DFT results

| compound | space group | case | functional | change in volume [%] |
|---|---|---|---|---|
| NbTi2MoN4 | P4/mmm | at 4 GPa | PBEsol | -1.217 |
| HfSn3O8 | P-4m2 | at 4 GPa | PBE | -2.613 |
| rutile HfO2 | P42/mnm | at 12 GPa | PBE | -4.972 |
| alpha-Bi2Se3 | - | at 1.5 GPa | PBE+D3(BJ) | -3.304 |
| Hf2ZrO6 | P-3m1 | at 10 GPa | r2SCAN | -3.377 |
| Cu2NiSe3 | P-6m2 | at 1.5 GPa | PBE | -2.042 |
| Mn2FeTe3 | R-3c | at 2 GPa | PBEsol | -5.803 |
| RbPbI2Br | P4/mmm | at 2 GPa | PBE | -9.438 |
| MoSeTe | P6_3mc | at 4 GPa | rev-vdW-DF2 | -6.929 |
| rhombohedral Sb | R-3m | at 1.5 GPa | PBEsol | -3.150 |
| AlB2N3 | P3m1 | at 3 GPa | rev-vdW-DF2 | -8.669 |
| Co2NiSi6 | P-3m1 | at 2 GPa | PBEsol | -1.030 |
| In2GaAlP4 | R3m | at 3 GPa | r2SCAN | -3.534 |
| Ge2Sc2Te5 | R3m | at 1 GPa | rev-vdW-DF2 | -2.995 |
| ZrTaNb4N6 | P3m1 | at 10 GPa | PBE | -3.075 |
| Ta2CrN3 | P-62m | at 3 GPa | PBEsol | -0.914 |
| Al2AsSb | P4/mmm | at 2 GPa | r2SCAN | -2.500 |
| Cs2Ge2Cl3Br3 | P-4m2 | at 2 GPa | PBE | -6.617 |
| LaYPt4Ga4 | P4mm | at 8 GPa | PBEsol | -4.973 |
| Sr2FeVO6 | P4/mmm | at 16 GPa | PBEsol | -7.415 |
| 4H-SiC | - | at 4 GPa | PBEsol | -1.724 |
| LuMn4Al8 | I4/mmm | at 8 GPa | PBEsol | -4.864 |
| MoSSe | P-6m2 | at 2 GPa | PBE+D3(BJ) | -3.352 |
| rhombohedral BiFeO3 | R3c | at 7.5 GPa | PBEsol | -5.750 |
| NbZr3O8 | R-3m | at 7.5 GPa | PBEsol | -2.687 |
| Sn7Si5 | P3m1 | at 1 GPa | PBEsol | -1.758 |
| PtSiCSn | P3m1 | at 12 GPa | PBE | -8.570 |
| Au2O3I | R-3m | at 4 GPa | PBEsol | -5.023 |
| BaCrSb2 | I4/mmm | at 4 GPa | PBE | -8.043 |
| InGaSbCl | P3m1 | at 3 GPa | rev-vdW-DF2 | -20.82 |
| TiGeO4 | P-4m2 | at 4 GPa | PBE | -3.523 |
| WMoN2Br2 | P-6m2 | at 5 GPa | PBE+D3(BJ) | -4.210 |